First-principles data

At the DD-RSH-CAM level, YRhH6 in R-3m shows a calculated minimum direct energy gap of 3.054 eV.